{"formula": "cubic gallium monoarsenide", "case": "sulfur substitutional on arsenic adjacent to a zinc substitutional on gallium, charge-state-specific ground-state geometry", "xc": "r2SCAN meta-GGA", "relaxation volume in charge state 0 [Å³]": -4.9, "strain derivative of the formation energy in charge state 0 under tensile biaxial strain in the (001) plane [meV/%]": 25, "formation energy change per unit tensile strain under [110] uniaxial stress, defect charge 0 [meV/%]": 13}
{"formula": "monoclinic hafnium(IV) oxide", "sg": "P21/c, No. 14", "case": "calcium substitutional on hafnium adjacent to a silicon substitutional on hafnium, charge-state-specific ground-state geometry", "xc": "DD-r2SCAN", "remark": "not checked against measurements", "relaxation volume (charge state -2, electron reservoir at the VBM) [Å³]": 11.4, "relaxation volume ΔV_rel of the -2 charge state, Fermi energy at the conduction band edge [Å³]": 8.9, "dE_f/dε_∥ ((001) biaxial strain, tension positive, charge state -2, EF = E_VBM) [meV/%]": -117, "formation energy strain slope, uniaxial tension ∥ [100], q = -2, EF − E_VBM = 0 [meV/%]": -205}
{"formula": "α-aluminum(III) oxide", "case": "chlorine substitutional on oxygen adjacent to a fluorine substitutional on oxygen, charge-state-specific ground-state geometry", "xc": "r2SCAN meta-GGA", "remark": "the pair may not be bound; not checked against measurements", "relaxation volume (charge state +2, electron reservoir at the VBM) [Å³]": 15.7, "relaxation volume ΔV_rel of the +2 charge state, Fermi energy at the conduction band edge [Å³]": 31.6, "dE_f/dε_∥ ((001) biaxial strain, tension positive, charge state +2, EF = E_VBM) [meV/%]": -140, "strain derivative of the defect formation energy for uniaxial stress along [100] (tensile strain positive), charge state +2, EF at the VBM, minimum over defect orientations [meV/%]": -93, "maximum strain derivative of the defect formation energy over orientations, uniaxial tension along [100], charge state +2, Fermi level at the VBM [meV/%]": -26}
{"formula": "c-elemental silicon", "case": "substitutional selenium dopant adjacent to a hydrogen interstitial, charge-state-specific ground-state geometry", "xc": "DD-r2SCAN", "relaxation volume (charge state +1, electron reservoir at the VBM) [Å³]": 9.5, "relaxation volume ΔV_rel of the +1 charge state, Fermi energy at the conduction band edge [Å³]": 6.7, "dE_f/dε_∥ ((001) biaxial strain, tension positive, charge state +1, EF = E_VBM) [meV/%]": -74, "strain derivative of the defect formation energy for uniaxial stress along [110] (tensile strain positive), charge state +1, EF at the VBM, minimum over defect orientations [meV/%]": -52, "maximum strain derivative of the defect formation energy over orientations, uniaxial tension along [110], charge state +1, Fermi level at the VBM [meV/%]": -17}
{"formula": "quartz-type germanium(IV) oxide", "case": "nitrogen substitutional on oxygen adjacent to an yttrium substitutional on germanium, charge-state-specific ground-state geometry", "xc": "r2SCAN meta-GGA", "remark": "the pair may not be bound; not checked against measurements", "relaxation volume (charge state -1, electron reservoir at the VBM) [Å³]": 21.7, "relaxation volume ΔV_rel of the -1 charge state, Fermi energy at the conduction band edge [Å³]": 15.0}